DFT-r2SCAN predicts that PtSSi [Pca21, No. 29] has a strongest infrared line of 452 cm-1, a strongest infrared line's intensity of 381 km/mol, a total infrared intensity of 1481 km/mol and a highest polar longitudinal frequency of 485 cm-1.